Calculated properties

Calculations on La2HfZrO7 (Cm, No. 8) (at 10 gigapascals) with GGA-PBEsol yield a cell volume per atom of 12.6 Å3/atom. Calculations on Na2YScS4 (P2/m, No. 10) with DFT-LDA yield a cell volume per atom of 20.1 Å3/atom.